YTlSSe (space group P6_3mc) by HISS (remark: doubtful) → CBM effective mass 0.43 m0
CaV2O6 (space group C2/c), (110) surface, 14.0 Å film by PET-OMAD-S+D3(BJ) (machine-learned potential) → surface energy 0.6 J m⁻²
Cs2AgF5 (space group P4/mmm), Ba_Cs, 12.5% Ba by GGA-PBEsol (remark: doubtful: the cells may be in different spin or electronic states, so their differences needn't come from the stated change) → total magnetization of the cell 5 μ_B, largest atomic spin magnetic moment 0.599 μ_B
Mg4Pt2PdAg (space group R-3m), neutral Pd_Mg (14-fold site), 32-atom cell by r²SCAN → average outward displacement of the defect's nearest neighbors -0.009 Å, largest host-atom relaxation distance 0.064 Å
Au2Ag(001) (space group I4/mmm), 12.3 Å film by optB86b-vdW (remark: doubtful: it includes the strain energy of another functional's geometry) → surface energy 1.1 J m⁻²
Pt4Pd4Bi (space group I4/mmm), (100) surface, 8.5 Å film by HISS → work function 4.9 eV
CaY2Pd (space group P4/mmm), neutral V_Ca, 32-atom cell by HSE → electronic DOS in a window of about ±0.4 eV centered on the Fermi energy 0.807 states/eV per atom
PbN3Br(010) (space group Pnma), 6.3 Å film by HISS → calculated energy gap 3.4 eV
zeta-V4C3(11-20), 7.2 Å film by LDA (remark: doubtful: it includes the strain energy of another functional's geometry) → surface energy 3.7 J m⁻²
Sc5Co4Cu (space group P4/mmm), (110) surface, 8.7 Å film by HSE12s (remark: doubtful: it includes the strain energy of another functional's geometry) → surface energy 2.0 J m⁻²
CaCoTeO5 (space group C2/c) by GGA-PBEsol → ΔH_f -1.5 eV/atom
Au5Cu (space group P4/mmm) by GGA-PBEsol → V/N 16 A^3/atom
BeAg2SiSe4 (space group I-4) by r²SCAN → median of the energy distribution of optical transitions 5.479 eV
ordered TaSe0.25S1.75 (space group R3m) by rVV10 → calculated energy gap 0.0 eV
Zr3NbC2N2 (space group P-6m2), Sb_Nb, 1 in 4 by r²SCAN → unit-cell parameter a 3.207 Å, cell length c 10.99 Å, mean dopant-site bond length (CN = 6) 2.323 Å, change in average atomic volume 1.323 %
chalcopyrite AgInSe2 (space group I-42d), Lu_Ag, 1 in 8 by r²SCAN → unit-cell parameter a 6.176 Å, cell length c 12.12 Å, mean dopant-site bond length (CN = 4) 2.687 Å, change in average atomic volume 3.000 %
Nb2Pd2Pt (space group Cmcm) by SevenNet-0 (machine-learned potential) → Voigt–Reuss–Hill shear modulus 23.60 GPa, Young's modulus (Voigt–Reuss–Hill average) 67.58 GPa, frequency of the highest optical mode at Γ in the computed cell 164.2 1/cm, Poisson's ratio (Voigt–Reuss–Hill average) 0.432, polycrystalline P-wave velocity 4.064 km s⁻¹, v_t (polycrystal) 1.408 km s⁻¹
ordered In0.5Al0.5S (space group Ima2), Zn_Al, 1 in 8 by GGA-PBEsol → substitution energy 1.5 eV
Pb4Sn2S3Se3 (space group Pmm2), neutral V_Se (site 2 of 3), 24-atom cell, from the pure elements by LDA → E_form 2.3 eV
LaBiO4 (space group C2/c) by r²SCAN → strong-absorption edge at α = 10 × 10⁴ cm⁻¹ 2.454 eV, spectral reflectance at 589 nm 19.93 %, n(589 nm) 2.584, extinction coefficient k at 589 nm 0.254, n(193 nm) 2.455, extinction coefficient k at 193 nm 1.073
KCrC4H4O10 (space group C2/m) by GGA-PBEsol → largest atomic spin magnetic moment 2.490 μ_B
V3CrRh20 (space group Fmm2) by r2SCAN+rVV10 → V/N 13 A^3/atom
InAl4PSb4(100) (space group I-4), 19.2 Å film by r²SCAN → ionization potential 5.2 eV
MgTi2Ir2, (101) surface slab, about 11 Å thick (on the ordered crystal's own axes), with Co for the outermost Ir by optPBE-vdW → work function 3.9 eV